[RPBE on rescaled r2SCAN geometries] copper (space group Fm-3m, cubic), pair of substitutional cobalt (replacing copper) and interstitial oxygen atoms, 108-site cell, d_pair = 1.91 Å, 4 host neighbors in common, CN(O–Cu) = 5 (remark: not checked against measurements): Eb (positive if bound) = 0.235 eV
[PBEsol on rescaled r2SCAN geometries] Ru (space group P63/mmc), H-S pair (interstitial H and S on Ru's site), 96-site supercell, 2.17 Å apart, sharing no host neighbours, H beside 3 Ru (remark: not checked against measurements): Eb (positive if bound) = -0.015 eV
[r2SCAN] nickel monosilicide (space group Pnma, orthorhombic), As-F complex (substitutional As and off-center substitutional F on two Si sites), MnP-type structure, 96-site supercell, pair separation 2.76 Å (ideal site separation 3.16 Å), 2 shared host neighbours, F coordinated by 3 Ni (remark: not checked against measurements; may include binding to the vacancy beside F; the interaction reaches far, so further shells and periodic images may matter): Eb (positive if bound) = 0.159 eV
[PBEsol on rescaled r2SCAN geometries] molybdenum (space group Im-3m, cubic), defect pair of interstitial hydrogen and off-center fluorine substituting for molybdenum, supercell with 108 lattice sites (remark: not checked against measurements; may include binding to the vacancy beside F; the interaction reaches far, so further shells and periodic images may matter): maximum binding energy among the configurations examined (attraction positive) = 0.994 eV
[RPBE on rescaled r2SCAN geometries] Co (space group Fm-3m), Mn-N pair (Mn on Co's site and interstitial N), 108-site supercell, 1.91 Å apart, sharing 4 host neighbours, N beside 5 Co (remark: not checked against measurements; the functionals find different magnetic states): Eb (positive if bound) = 0.240 eV